Calculated properties

We ran r2SCAN+U on the (001) surface of KMnO4 (space group Pnma) (no spin) and found that its E_surf is 0.16 J/m^2. When the (010) surface of ZnMoO4 (space group P2/c) is calculated with r²SCAN, the ionization potential is 7.42 eV. We ran the study of a defect (r2SCAN, against HSE06's band edges) on a V(O) center in AlLaSrO4 (space group C2/m) and found that its formation energy of V_O at midgap in the O-poor limit is -1.31 eV. When Ag2IrMg2Li (space group P-3m1) is calculated with r²SCAN, the enthalpy of formation is -0.20 eV/atom. When AuLu23Ba12O48 (space group P1) is calculated with HSE06, the calculated band gap in the presence of spin-orbit coupling is 2.91 eV. When Fe2PdCu (space group P4mm) is calculated with r²SCAN, the largest local moment is 3.12 μ_B, the magnetic polarization J is 1.42 T, the unsigned degree of spin polarisation at E_F is 70 % and the energy of the lowest non-ferromagnetic order relative to the ferromagnetic state is 26 meV per magnetic atom. We ran r²SCAN on Ni2Mg3 (space group P4/mbm) and found that its density ρ is 3.94 g cm⁻³, its decomposition energy ΔE_d (compound minus competing phases) is 88 meV/atom, its energy of cohesion is 2.93 eV/atom and its DOS(E_F) is 0.61 per eV per atom. When YSiBO5 (space group P21/c) is calculated with r²SCAN, the density ρ is 4.10 g cm⁻³, the decomposition energy ΔE_d (compound minus competing phases) is 3 meV/atom and the energy of cohesion is 6.89 eV/atom. When LaNiSn3 (space group Cmmm) is calculated with r²SCAN, the bulk elastic modulus is 78 GPa. When LiSiB (space group P-6m2) is calculated with r²SCAN, the enthalpy of formation is -0.04 eV/atom. We ran r²SCAN on Sr2CeO4 (space group Pbam) and found that its volume is 16.3 Å^3/atom. When PtKCsTe2S (space group P21/m) is calculated with r2SCAN+rVV10, the volume is 33.2 Å^3/atom. We ran r2SCAN, against HSE06's band edges on a H(i) center in BeTe (space group Pnma) and found that its depth of the donor charge transition level from the CBM is 2.01 eV, its acceptor level above the VBM is 0.78 eV, its depth of the defect's deepest level from the nearer band edge is 0.78 eV and its E_f(H_i⁺, E_F = E_VBM) is 0.83 eV. We ran r²SCAN on BiPd5 (space group C2/m) (remark: 65% if the elements aren't told apart) and found that its area fraction of the dominant facet family in the Wulff shape is 31 %. When a (201) slab of AlCo2Ti2Si (space group P21/m) is calculated with r²SCAN, the work function Φ is 4.19 eV. When TlSbTeO6 (space group P-31c) is calculated with r²SCAN, the net magnetization is 0.00 μB per atom.